DFT results

Crystal; Case; Method; Remark; Activation energy (E_a) relative to the adsorbed reactant state [eV]; Reverse activation barrier from the separately adsorbed products [eV]; Change in transition-state energy from the clean surface, with both energies relative to the gas [eV]
reaction CH* → C* + H* on Si-terminated tetragonal WSi2(112) precovered with 12.1 O per nm²; in-plane cell area 1.24 nm²; optB88-vdW//rev-vdW-DF2; "the same calculation in rev-vdW-DF2 missed its lab check on clean surfaces' barriers; the surface itself rearranges; the layer rearranges into a higher form than its reference, and a lower one may exist; may include a further rebuilding of the surface"; 0.94; 0.23; -0.23